Simulation summary

Q: What does HSE06 hybrid DFT give for CsMnTe2 [#119]?
A: The crystallographic density Dx is 4.71 g/cm³.

Q: What does r2SCAN meta-GGA give for Nb3Cr2In [#2]?
A: The crystallographic density Dx is 8.02 g/cm³, the decomposition energy ΔEd (compound minus competing phases) is 121 meV per atom, the E_coh is 4.71 eV/atom and the density of states at the Fermi level is 0.62 per eV per atom.

Q: What does r2SCAN+U give for NiGeWO6 [P-421m]?
A: The crystallographic density Dx is 7.40 g/cm³ and the decomposition energy ΔEd (compound minus competing phases) is 50 meV per atom.

Q: What does r2SCAN meta-GGA give for Sr3Tm2Si5 [#11]?
A: The crystallographic density Dx is 4.92 g/cm³, the decomposition energy ΔEd (compound minus competing phases) is 34 meV per atom and the density of states at the Fermi level is 0.41 per eV per atom.

Q: What does r2SCAN+rVV10 give for PtHfTeSe6 [P1]?
A: The crystallographic density Dx is 6.76 g/cm³, the decomposition energy ΔEd (compound minus competing phases) is 30 meV per atom and the E_coh is 4.14 eV/atom.

Q: What does r2SCAN meta-GGA give for Sc2ZrTaN5 [#194]?
A: The crystallographic density Dx is 6.51 g/cm³, the decomposition energy ΔEd (compound minus competing phases) is 135 meV per atom, the E_coh is 6.76 eV/atom and the density of states at the Fermi level is 0.10 per eV per atom.

Task: estimate the r2SCAN meta-GGA result for GeSi2N4 [#62].
Answer: crystallographic density Dx 3.87 g/cm³ and E_coh 5.43 eV/atom

Q: What does r2SCAN meta-GGA give for Ta5N3 [#157]?
A: The crystallographic density Dx is 15.50 g/cm³, the decomposition energy ΔEd (compound minus competing phases) is 93 meV per atom, the E_coh is 7.79 eV/atom and the density of states at the Fermi level is 0.36 per eV per atom.

Task: estimate the r2SCAN meta-GGA result for Ca2Sc2O5 [#12].
Answer: crystallographic density Dx 3.74 g/cm³, decomposition energy ΔEd (compound minus competing phases) 45 meV per atom and E_coh 6.48 eV/atom

Task: estimate the r2SCAN meta-GGA result for SrO2 [#65].
Answer: crystallographic density Dx 4.37 g/cm³, decomposition energy ΔEd (compound minus competing phases) 130 meV per atom and E_coh 4.46 eV/atom
In the lab, SrO2 (tetragonal, I4/mmm) shows a density of 4.71 g/cm³ (X-ray density).

Q: What does r2SCAN meta-GGA give for Nb8Si [#12]?
A: The crystallographic density Dx is 8.06 g/cm³, the decomposition energy ΔEd (compound minus competing phases) is 43 meV per atom, the E_coh is 6.41 eV/atom and the density of states at the Fermi level is 0.98 per eV per atom.

Q: What does GGA-PBEsol give for Li2Pd2H [#64]?
A: The crystallographic density Dx is 6.86 g/cm³, the decomposition energy ΔEd (compound minus competing phases) is 27 meV per atom and the density of states at the Fermi level is 0.23 per eV per atom.

Q: What does r2SCAN meta-GGA give for SiB2O5 [#55]?
A: The crystallographic density Dx is 3.55 g/cm³, the decomposition energy ΔEd (compound minus competing phases) is 146 meV per atom and the E_coh is 6.48 eV/atom.

Q: What does r2SCAN meta-GGA give for Al7B16 [#191] (NSP calculation)?
A: The crystallographic density Dx is 3.03 g/cm³, the E_coh is 5.46 eV/atom and the density of states at the Fermi level is 0.086 per eV per atom.

Q: What does r2SCAN meta-GGA give for CoNi4Be5 [#166]?
A: The crystallographic density Dx is 6.54 g/cm³, the decomposition energy ΔEd (compound minus competing phases) is 6 meV per atom, the E_coh is 4.67 eV/atom and the density of states at the Fermi level is 0.19 per eV per atom.

Q: What does r2SCAN+rVV10 give for Ni3Sb4 [P2/m] (no spin)?
A: The crystallographic density Dx is 8.36 g/cm³, the E_coh is 3.91 eV/atom and the density of states at the Fermi level is 0.488 per eV per atom.

Q: What does r2SCAN meta-GGA give for Al3NbO6 [#148]?
A: The crystallographic density Dx is 4.80 g/cm³, the decomposition energy ΔEd (compound minus competing phases) is 76 meV per atom and the E_coh is 6.48 eV/atom.

Task: estimate the r2SCAN meta-GGA result for Cr2CoGa [#123].
Answer: crystallographic density Dx 7.78 g/cm³, decomposition energy ΔEd (compound minus competing phases) 22 meV per atom, E_coh 3.71 eV/atom and density of states at the Fermi level 0.19 per eV per atom

Task: estimate the r2SCAN meta-GGA result for GeMoO4 [#9].
Answer: crystallographic density Dx 6.33 g/cm³, decomposition energy ΔEd (compound minus competing phases) 20 meV per atom, E_coh 5.42 eV/atom and density of states at the Fermi level 0.11 per eV per atom

Q: What does r2SCAN+U+rVV10 give for BiNi2TiO6 [#148]?
A: The crystallographic density Dx is 6.93 g/cm³ and the decomposition energy ΔEd (compound minus competing phases) is 34 meV per atom.

Q: What does r2SCAN+rVV10 give for ZnGa2HfS6 [#12]?
A: The crystallographic density Dx is 4.43 g/cm³, the decomposition energy ΔEd (compound minus competing phases) is 27 meV per atom and the E_coh is 4.43 eV/atom.

Q: What does r2SCAN meta-GGA give for Cu20Zn3Be7O40 [#119]?
A: The crystallographic density Dx is 5.64 g/cm³, the decomposition energy ΔEd (compound minus competing phases) is 90 meV per atom and the E_coh is 4.28 eV/atom.

Q: What does r2SCAN+U+rVV10 give for MnGeO3(TeO3) [#143]?
A: The crystallographic density Dx is 5.91 g/cm³ and the decomposition energy ΔEd (compound minus competing phases) is 102 meV per atom.

Q: What does r2SCAN meta-GGA give for ThPt3 [#221]?
A: The crystallographic density Dx is 18.10 g/cm³, the decomposition energy ΔEd (compound minus competing phases) is 33 meV per atom, the E_coh is 6.87 eV/atom and the density of states at the Fermi level is 0.34 per eV per atom.